Relaxed structures from a DFT study of the reaction Ga(C2H5)2* → GaC2H5* + H* + C2H4(g) (β-hydride elimination; the group's β H atom goes to a surface Ga atom that is three or more bonds from its site) at two bonded surface atoms (Ga-H and P-Ga(C2H5)2) on otherwise clean GaP(110)

They can include metastable forms, forms that only their symmetry keeps from distorting, and reference structures, such as a clean host or a free molecule. Many lattices were held, and may come from another functional. Learned potentials proposed many of the starting structures, and made any amorphous part.

A slab (4 C, 31 Ga, 23 H and 30 P atoms), relaxed in r2SCAN+rVV10 with the first 24 atoms held:
88
Lattice="11.5332 0 0 0 10.8736 0 0 0 27.5" pbc="T T F"
H 1.922 3.625 6
H 5.767 3.625 6
H 9.611 3.625 6
H 1.922 9.062 6
H 5.767 9.062 6
H 9.611 9.062 6
H 0 0.534 6.114
H 3.844 0.534 6.114
H 7.689 0.534 6.114
H 0 5.97 6.114
H 3.844 5.97 6.114
H 7.689 5.97 6.114
P 0 1.359 7.282
P 3.844 1.359 7.282
P 7.689 1.359 7.282
Ga 1.922 2.718 7.282
Ga 5.767 2.718 7.282
Ga 9.611 2.718 7.282
P 0 6.796 7.282
P 3.844 6.796 7.282
P 7.689 6.796 7.282
Ga 1.922 8.155 7.282
Ga 5.767 8.155 7.282
Ga 9.611 8.155 7.282
P 1.924 4.017 9.214
P 5.766 4.004 9.227
P 9.61 4.011 9.219
Ga 3.852 5.372 9.178
Ga 7.684 5.37 9.175
Ga 11.53 5.371 9.173
P 1.922 9.448 9.22
P 5.768 9.447 9.219
P 9.609 9.453 9.213
Ga 3.847 10.805 9.17
Ga 7.687 10.813 9.178
Ga 11.532 10.808 9.175
P 3.849 1.287 11.106
P 7.686 1.277 11.122
P 11.531 1.279 11.121
Ga 1.919 2.643 11.104
Ga 9.603 2.645 11.119
P 3.848 6.708 11.133
P 7.694 6.711 11.123
P 11.527 6.715 11.116
Ga 1.923 8.072 11.114
Ga 5.773 8.076 11.115
Ga 9.607 8.088 11.109
Ga 5.776 2.657 11.151
P 1.925 4.043 13.021
P 9.599 4.016 13.046
P 1.925 9.457 13.046
P 5.792 9.454 13.045
P 9.599 9.472 13.033
Ga 3.869 10.786 13.031
P 5.776 3.984 13.077
Ga 3.887 5.375 13.122
Ga 7.664 5.378 13.105
Ga 11.515 5.378 13.088
Ga 11.531 10.813 13.092
Ga 7.686 10.871 13.132
Ga 1.816 2.326 14.549
Ga 9.606 7.714 14.537
Ga 9.582 2.274 14.58
Ga 1.912 7.691 14.554
Ga 5.777 7.718 14.589
P 3.879 1.329 14.942
Ga 5.913 2.678 15.045
P 11.521 6.56 15.138
P 7.691 1.143 15.171
P 11.509 1.131 15.164
P 3.842 6.582 15.174
P 7.7 6.572 15.163
H 6.13 9.719 16.225
H 5.765 3.557 16.322
H 1.009 9.389 16.475
Ga 3.811 10.707 16.73
C 5.465 9.696 17.099
H 5.19 8.655 17.309
H 2.026 8.378 17.531
C 1.422 9.292 17.488
H 1.591 0.556 17.799
C 2.221 10.539 17.872
H 6.505 0.46 18.108
H 0.561 9.136 18.147
C 6.196 10.303 18.304
H 7.103 9.737 18.541
H 2.57 10.461 18.908
H 5.567 10.302 19.199

A slab (4 C, 31 Ga, 23 H and 30 P atoms), relaxed in r2SCAN+rVV10 with the first 24 atoms held:
88
Lattice="11.5332 0 0 0 10.8736 0 0 0 27.5" pbc="T T F"
H 1.922 3.625 6
H 5.767 3.625 6
H 9.611 3.625 6
H 1.922 9.062 6
H 5.767 9.062 6
H 9.611 9.062 6
H 0 0.534 6.114
H 3.844 0.534 6.114
H 7.689 0.534 6.114
H 0 5.97 6.114
H 3.844 5.97 6.114
H 7.689 5.97 6.114
P 0 1.359 7.282
P 3.844 1.359 7.282
P 7.689 1.359 7.282
Ga 1.922 2.718 7.282
Ga 5.767 2.718 7.282
Ga 9.611 2.718 7.282
P 0 6.796 7.282
P 3.844 6.796 7.282
P 7.689 6.796 7.282
Ga 1.922 8.155 7.282
Ga 5.767 8.155 7.282
Ga 9.611 8.155 7.282
P 1.924 4.016 9.215
P 5.766 4.005 9.227
P 9.61 4.011 9.219
Ga 3.852 5.372 9.178
Ga 7.685 5.369 9.175
Ga 11.531 5.372 9.174
P 1.922 9.448 9.22
P 5.767 9.449 9.219
P 9.609 9.451 9.217
Ga 3.845 10.806 9.171
Ga 7.687 10.813 9.177
Ga 11.532 10.808 9.175
P 3.847 1.288 11.109
P 7.684 1.276 11.123
P 11.528 1.279 11.123
Ga 1.916 2.645 11.107
Ga 9.6 2.646 11.122
Ga 5.774 2.657 11.149
P 3.847 6.708 11.133
P 7.693 6.712 11.122
P 11.528 6.714 11.12
Ga 1.923 8.074 11.116
Ga 5.772 8.077 11.114
Ga 9.608 8.087 11.116
P 1.924 4.039 13.029
P 9.597 4.02 13.047
P 1.923 9.456 13.048
P 5.79 9.455 13.044
P 9.598 9.471 13.04
Ga 3.867 10.786 13.033
P 5.773 3.986 13.074
Ga 3.884 5.376 13.123
Ga 7.661 5.38 13.105
Ga 11.514 5.379 13.095
Ga 11.53 10.814 13.094
Ga 7.685 10.871 13.135
Ga 9.601 7.716 14.548
Ga 1.818 2.32 14.56
Ga 9.577 2.277 14.58
Ga 1.908 7.697 14.566
Ga 5.771 7.713 14.581
P 3.887 1.324 14.948
Ga 5.911 2.685 15.042
P 11.516 6.561 15.147
P 7.686 1.146 15.172
P 11.503 1.131 15.165
P 3.839 6.582 15.177
P 7.693 6.572 15.167
H 5.764 3.564 16.319
H 1.13 9.42 16.343
H 6.018 9.457 16.287
Ga 3.86 10.752 16.781
C 5.524 9.792 17.214
C 1.454 9.31 17.388
H 2.05 8.395 17.479
H 6.219 10.552 17.596
H 1.591 0.567 17.751
H 4.699 7.862 17.823
C 2.221 10.553 17.848
H 0.535 9.155 17.963
C 5.34 8.656 18.217
H 6.297 8.194 18.482
H 2.506 10.455 18.901
H 4.882 9.015 19.143

A slab (4 C, 31 Ga, 23 H and 30 P atoms), relaxed in r2SCAN+rVV10 with the first 24 atoms held:
88
Lattice="11.5332 0 0 0 10.8736 0 0 0 27.5" pbc="T T F"
H 1.922 3.625 6
H 5.767 3.625 6
H 9.611 3.625 6
H 1.922 9.062 6
H 5.767 9.062 6
H 9.611 9.062 6
H 0 0.534 6.114
H 3.844 0.534 6.114
H 7.689 0.534 6.114
H 0 5.97 6.114
H 3.844 5.97 6.114
H 7.689 5.97 6.114
P 0 1.359 7.282
P 3.844 1.359 7.282
P 7.689 1.359 7.282
Ga 1.922 2.718 7.282
Ga 5.767 2.718 7.282
Ga 9.611 2.718 7.282
P 0 6.796 7.282
P 3.844 6.796 7.282
P 7.689 6.796 7.282
Ga 1.922 8.155 7.282
Ga 5.767 8.155 7.282
Ga 9.611 8.155 7.282
P 1.922 4.024 9.209
P 5.771 4.005 9.227
P 9.607 4.011 9.222
Ga 3.856 5.372 9.178
Ga 7.685 5.372 9.178
Ga 11.525 5.372 9.178
P 1.922 9.446 9.211
P 5.77 9.447 9.225
P 9.607 9.445 9.222
Ga 3.846 10.803 9.165
Ga 7.691 10.815 9.182
Ga 11.531 10.805 9.175
P 3.852 1.31 11.081
P 7.696 1.284 11.131
P 11.531 1.287 11.118
Ga 1.913 2.659 11.101
Ga 9.612 2.664 11.14
P 3.849 6.697 11.133
P 7.686 6.696 11.139
P 11.521 6.707 11.13
Ga 1.92 8.053 11.089
Ga 5.77 8.072 11.123
Ga 9.6 8.079 11.125
Ga 5.786 2.662 11.153
P 1.924 4.055 13.029
P 1.924 9.445 12.973
P 5.779 9.461 13.05
P 9.596 9.473 13.039
Ga 3.838 10.787 12.968
P 5.765 3.951 13.106
P 9.621 4.034 13.084
Ga 3.897 5.376 13.131
Ga 7.662 5.357 13.129
Ga 0.004 10.799 13.069
Ga 7.68 10.865 13.133
Ga 0.008 5.436 13.156
Ga 1.772 2.313 14.513
Ga 9.541 2.265 14.592
Ga 5.796 7.695 14.569
Ga 9.642 7.739 14.575
Ga 2.003 7.9 14.711
P 3.807 1.262 14.928
Ga 5.864 2.624 15.077
P 7.661 1.112 15.195
P 11.481 1.116 15.151
P 3.87 6.579 15.158
P 7.726 6.584 15.169
P 0.057 6.666 15.199
H 2.354 9.303 16.002
H 5.674 3.488 16.36
Ga 3.533 10.371 16.422
H 5.756 9.217 16.662
C 5.066 9.633 17.411
H 0.819 10.727 17.578
H 2.347 1.766 17.839
H 5.613 10.482 17.836
H 4.159 7.753 18.034
C 1.716 10.647 18.186
C 2.557 0.814 18.315
C 4.718 8.589 18.464
H 1.893 9.707 18.699
H 5.62 8.174 18.925
H 3.436 0.763 18.951
H 4.114 9.016 19.272

A slab (2 C, 31 Ga, 19 H and 30 P atoms), relaxed in r2SCAN+rVV10 with the first 24 atoms held:
82
Lattice="11.5332 0 0 0 10.8736 0 0 0 27.5" pbc="T T F"
H 1.922 3.625 6
H 5.767 3.625 6
H 9.611 3.625 6
H 1.922 9.062 6
H 5.767 9.062 6
H 9.611 9.062 6
H 0 0.534 6.114
H 3.844 0.534 6.114
H 7.689 0.534 6.114
H 0 5.97 6.114
H 3.844 5.97 6.114
H 7.689 5.97 6.114
P 0 1.359 7.282
P 3.844 1.359 7.282
P 7.689 1.359 7.282
Ga 1.922 2.718 7.282
Ga 5.767 2.718 7.282
Ga 9.611 2.718 7.282
P 0 6.796 7.282
P 3.844 6.796 7.282
P 7.689 6.796 7.282
Ga 1.922 8.155 7.282
Ga 5.767 8.155 7.282
Ga 9.611 8.155 7.282
P 1.922 4.023 9.212
P 5.771 4.008 9.225
P 9.608 4.011 9.222
Ga 3.855 5.371 9.177
Ga 7.686 5.372 9.176
Ga 11.525 5.371 9.176
P 1.922 9.445 9.212
P 5.771 9.446 9.225
P 9.609 9.445 9.222
Ga 3.846 10.802 9.162
Ga 7.692 10.815 9.182
Ga 11.532 10.807 9.176
P 3.853 1.319 11.069
P 7.695 1.289 11.128
P 11.531 1.29 11.119
Ga 1.912 2.665 11.111
Ga 9.612 2.666 11.14
P 3.848 6.696 11.133
P 7.69 6.693 11.139
P 11.522 6.7 11.131
Ga 1.917 8.048 11.088
Ga 5.773 8.065 11.12
Ga 9.603 8.076 11.123
Ga 5.789 2.671 11.153
Ga 3.837 10.785 12.939
P 1.917 9.446 12.964
P 5.782 9.467 13.039
P 9.594 9.471 13.034
P 1.932 4.046 13.054
P 5.769 3.959 13.108
P 9.625 4.026 13.091
Ga 3.898 5.387 13.14
Ga 7.669 5.358 13.132
Ga 11.532 10.802 13.071
Ga 7.683 10.869 13.127
Ga 0.01 5.427 13.157
Ga 1.764 2.285 14.528
Ga 9.56 2.25 14.596
Ga 5.802 7.711 14.566
Ga 9.639 7.741 14.573
Ga 1.97 7.899 14.704
P 3.828 1.253 14.915
Ga 5.887 2.625 15.075
P 7.67 1.104 15.191
P 11.483 1.082 15.17
P 3.866 6.615 15.166
P 7.721 6.591 15.171
P 0.045 6.656 15.199
H 2.259 9.354 16.036
H 5.679 3.494 16.348
Ga 3.603 10.259 16.256
H 5.826 9.395 17.016
C 4.923 9.67 17.578
H 4.184 7.653 17.939
H 5.206 10.573 18.133
C 4.462 8.548 18.501
H 3.596 8.846 19.097
H 5.258 8.265 19.196
